First-principles data

formula	space group	case	theory	remark	result
the reaction HCHO* → HCO* + H* on Si-terminated IrSi(011) (axes b < a < c)	-	-	RPBE//rev-vdW-DF2	-	activation barrier from the adsorbed reactant 0.71 eV; energy of the transition state relative to the gas-phase reactant -0.47 eV
SiH4 adsorbed on β-Si3N4(0001) with 6.0 NH2 and 6.0 NH per nm²	-	coverage 0.67 per nm², intact	HSE06-D3//r2SCAN+rVV10	not checked against measurements	adsorption energy (negative if bound) -0.29 eV
amorphous oxide with a metal composition of In:Ga:Zn = 1:3:6	-	O atom (neighbours Zn at 1.91 Å (which has 3 O), Zn at 1.96 Å (5 O), In at 2.08 Å (4 O); 2.77 Å from the defect) at an O vacancy (charge 0; the missing O was bonded to 1 In, 1 Ga and 2 Zn; nearest metals Ga at 1.7 Å, Zn at 1.7 Å, Zn at 1.9 Å, In at 2.8 Å and Ga at 3.5 Å)	r2SCAN with a full core hole	such values missed their lab check; a learned potential made the glass	shift of the onset of the O K-edge absorption (relative to the same atom without the defect) -0.49 eV; shift of the centroid of the O K-edge absorption (relative to the same atom without the defect) 0.25 eV
a-Al$_2$O$_3$ with an OH site density of 7.2 sites/nm²	-	tricarbonyl(trimethylenemethane)ruthenium adsorbed on a full inhibitor layer of (dimethylamino)trimethylsilane (bound by SiMe3(NMe2) + H* → SiC3H9* + C2H7N; 2.7 per nm²), less one molecule per cell,, in-plane cell area 1.11 nm²	rev-vdW-DF2//r2SCAN+rVV10	not checked against measurements; one patch of a glass that a learned potential made; the slab has a lower form	molecular adsorption energy (negative if bound) -0.59 eV
amorphous In-Ga-Zn oxide (In:Ga:Zn = 1:2:1)	-	O atom (bonded to 1 Ga and 2 Zn; 3.05 Å from the defect) at an O vacancy (charge 0; the missing O was bonded to 2 Ga and 1 Zn; nearest metals Ga at 1.5 Å, Ga at 1.6 Å, Zn at 2.1 Å, Zn at 3.4 Å and Ga at 3.5 Å)	r2SCAN	not checked against measurements; a learned potential made the glass; with the core hole its sign may differ	initial-state O 1s binding-energy shift (relative to its element's mean in the defect-free film) -0.34 eV; initial-state O 1s binding-energy shift (relative to the same atom without the defect) -0.10 eV
an isolated pair of neutral Ga and I atoms	-	lowest electronic state found, positive if the I end is positive	scalar-relativistic r2SCAN	-	dipole moment (0.3 Å apart) -1.77 D; dipole moment (0.35 Å apart) -1.57 D; dipole moment (0.4 Å apart) -0.67 D; dipole moment (0.45 Å apart) -0.96 D; dipole moment (0.5 Å apart) -0.91 D; dipole moment (0.6 Å apart) -4.25 D
reaction Al(Cp)* → Al* + (Cp)* on Al/Ir-terminated IrAl(110)	-	-	rev-vdW-DF2	-	Al-C distance in the transition state (breaking bond) 3.20 Å; magnitude of the transition state's imaginary frequency (rigid slab) 35 cm-1; net Bader charge on the adsorbate in the transition state 0.84 e; zero-point correction to the forward barrier -0.07 eV
Ta	Im$\bar{3}$m	Si diffusion by exchange with a vacancy, replacing tantalum, with a tantalum-site vacancy as its partner	r2SCAN	not checked against measurements	migration barrier (in all three dimensions) 0.94 eV; top of the highest hop in which the guest moves (above the lowest guest-vacancy pair) 0.87 eV; solute-vacancy binding energy (positive if they attract) 0.59 eV
gas-phase dissociative ionization e⁻ + CF2=CFCH=CH2 → CH2CCFCF2⁺ + H + 2 e⁻	-	parent molecule: 1,1,2-trifluoro-1,3-butadiene	PBE0-D3(BJ)//ωB97X-D3(BJ)	-	thermochemical threshold energy at 0 K 11.83 eV
gaseous GaMe(OtBu)	-	name: (tert-butoxo)(methyl)gallium	binary-encounter-Bethe (BEB) theory on Hartree-Fock orbitals with an ωB97M-V threshold	not checked against measurements	peak total electron-impact ionization cross section 17.9 Å²; electron energy at the peak of the ionization cross section 78 eV
atomic Br adsorbed on Si-terminated TaSi2(10-12)	-	-	detailed balance with unit sticking on rev-vdW-DF2	this method missed its lab check on binding energies	log10 of the desorption rate constant in s⁻¹ (200 °C) -19.0; log10 of the desorption rate constant in s⁻¹ (300 °C) -13.2; log10 of the desorption rate constant in s⁻¹ (400 °C) -9.2
phosphosilicate glass with one P to eight Si (modelled as Si32P4O74)	-	reaction P=O + H2O → P(OH)-OH of one molecule with one P=O bond, at one 1.45 Å bond picked as typical, with the attacked P bonded to O at 1.45, O at 1.57, O at 1.57 and O at 1.58 Å, and the double bond's O to 1 P	rev-vdW-DF2 on r2SCAN+rVV10 geometries	not checked against measurements; the glass is a bond-switching model	energy of the molecule beside the bond before it reacts (relative to the free gas and the empty glass) -0.36 eV
Au	Fm$\bar{3}$m	free-standing [110] nanowire (d = 0.48 nm), 3 atoms/cell, 300 K, I ∥ wire axis	PBEsol on rescaled r2SCAN geometries	not checked against measurements	ballistic conductance 3.00 G₀; ballistic conductance per cross-sectional area 1.32 ×10¹⁵ S/m²; ratio to the bulk's ballistic conductance per area 1.43; ratio to the bulk's conductivity (at the same constant relaxation time) 1.20
in-plane diffusion of C in the Σ3 (112)/[1$\bar{1}$0] symmetric tilt GB of BCC Mo	-	-	RPBE	the same calculation in r2SCAN missed its lab check	activation energy including any defect formation (along [1-10]) 1.88 eV; activation energy including any defect formation (along [11-1]) 2.09 eV; activation energy in the easiest direction minus the bulk's 0.64 eV; activation energy in the easiest direction minus the bulk's, plus the segregation energy -0.60 eV
gas-phase reaction Sc(thd)3 → Sc(thd)2 + thd	-	thd: 2,2,6,6-tetramethyl-3,5-heptanedionato	PBE0-D3(BJ)	-	Sc-O distance to the leaving ligand in the reactant 2.085 Å; total Wiberg-Mayer bond order to the leaving ligand 0.84; Bader charge on the leaving ligand in the reactant -0.75 e; electronic dissociation energy to unrelaxed fragments 618 kJ/mol
pristine TiN(100)	-	reaction [C5H4N]* + MoO2Cl2 → Cl* + [C5H4N]MoO2Cl* at a full inhibitor layer of pyridine (bound by pyridine → C5H4N* + ½ H2; 4.5 per nm²), less one molecule per cell,, in-plane cell area 1.78 nm²	r2SCAN+rVV10	not checked against measurements; from a constrained structure, not a true saddle; the top may be a constrained point on the way into the layer	transition-state energy (relative to the separated reactants) -0.78 eV